Simulation summary

tetragonal Cu4 Ge2 Zn1 [P4/mmm, #123]
functional: HSE03+SOC
theoretical band gap: 0.00 eV

tetragonal Cu1 Ir2 Zr1 [P4/mmm, #123]
functional: HSE12s
theoretical band gap: 0.00 eV

Sb4Se4TeS [P2/m]
functional: GW (G0W0@r2SCAN)
theoretical band gap: 0.36 eV

cubic Fr2 I6 K1 La1 [Fm-3m, #225]
functional: SCAN
theoretical band gap: 3.82 eV

monoclinic Al2 N4 Zn1 Zr1 [Pm, #6]
functional: HSE06
theoretical band gap: 3.68 eV

rhombohedral Ca1 Cl6 Ge1 Na2 [R3, #146], at 2 GPa
functional: HSEsol
theoretical band gap: 4.99 eV

orthorhombic B4 Nb1 Ni1 [Cmmm, #65], on the lattice of ZrNiB4
functional: HISS
theoretical band gap: 0.00 eV

L12 HfPt3 [Pm-3m, #221], -2.25% biaxial strain in the (001) plane, other dimensions held
functional: HSE06
theoretical band gap: 0.00 eV

orthorhombic C4 Hf2 Mo1 Zr1 [Pmmm, #47], on the lattice of Ti2ZrMoC4
functional: r²SCAN
theoretical band gap: 0.00 eV

CaF2-type platinum dialuminide, +2.4% uniaxial strain along [111], other dimensions held
functional: PBEsol
theoretical band gap: 0.00 eV
measured: unstrained PtAl2 (Fm-3m): band gap 0 eV (a metal, no gap)

RhNbO4 [I41md]
functional: PBEsol+DMFT
theoretical band gap: 1.71 eV

rhombohedral Ga1 Hf2 N1 [R3m, #160], at 10 GPa
functional: LDA
theoretical band gap: 0.00 eV

Cs3Na3P2 [R-3m]
functional: SCAN0
theoretical band gap: 1.66 eV

CaRh3Sn2 [P6mm]
functional: SOGGA
theoretical band gap: 0.00 eV

orthorhombic Ag3 Cu1 Pd2 Sn2 [Amm2, #38]
functional: HSE06
theoretical band gap: 0.00 eV

orthorhombic Al1 As4 In3 [Pmm2, #25]
functional: HSE06
theoretical band gap: 0.87 eV

AlB2-type yttrium diboride [P6/mmm, #191]
functional: TM
theoretical band gap: 0.00 eV
measured: band gap 0 eV (metallic, no gap)

orthorhombic C1 N2 Nb3 Ti1 [Immm, #71]
functional: r2SCAN+rVV10
theoretical band gap: 0.00 eV

cubic aluminium phosphide, +1% biaxial strain in the (110) plane, other dimensions held
functional: r2SCANh
theoretical band gap: 2.38 eV
measured: unstrained AlP (zincblende, F-43m): band gap 2.45 eV (298 K, indirect)

rhombohedral Ca2 O7 S1 Y4 [R3m, #160], on the lattice of Ca2In4SO7
functional: GW (G0W0@r2SCAN)
theoretical band gap: 5.41 eV

trigonal Ba3 Nb2 O9 Sr1 [P-3m1, #164], -3% biaxial strain in the (10-10) plane
functional: HSE06
theoretical band gap: 4.45 eV

cubic As1 Ba1 Rb1 [F-43m, #216]
functional: SCAN0
theoretical band gap: 2.13 eV

α-tetrafluoromethane
functional: HSE06+D3
theoretical band gap: 11.81 eV

wurtzite ZnS [P63mc], at 6 GPa
functional: DD-r2SCANH
theoretical band gap: 4.24 eV
measured: ZnS (2H, P63mc) at ambient pressure: band gap 3.91 eV (2 K, gap at Gamma)

trigonal Al1 As2 In5 N4 [P3m1, #156]
functional: HSE06
theoretical band gap: 0.00 eV

tetragonal Ge1 Si7 [I-42m, #121], +3% biaxial strain in the (001) plane, other dimensions held
functional: HSE06
theoretical band gap: 0.92 eV

orthorhombic As3 P1 Sc4 [Cmmm, #65], -3% uniaxial strain along [010]
functional: PBEsol
theoretical band gap: 0.00 eV

VCo3Ga2 [P4/mmm]
functional: MS2
theoretical band gap: 0.00 eV

rhombohedral Ge1 Pt2 Si1 Ti2 [R3m, #160], -3% biaxial strain in the (0001) plane
functional: SCAN
theoretical band gap: 1.01 eV

orthorhombic Mo1 Ta7 [Cmmm, #65], -1.6% biaxial strain in the (010) plane
functional: vdW-DF2
theoretical band gap: 0.00 eV

trigonal Ba3 S2 Se1 [P-3m1, #164]
functional: PBEsol
theoretical band gap: 1.91 eV

2H-tungsten disulphide [P63/mmc, #194], +2% uniaxial strain along [1-100]
functional: DD-r2SCANH
theoretical band gap: 1.47 eV
measured: unstrained WS2 (2H, P63/mmc): band gap 1.4 eV (bulk, indirect)